compound; space group; method; mean electron effective mass [m_e]
ScGeIO6; P312; mBJ; 0.81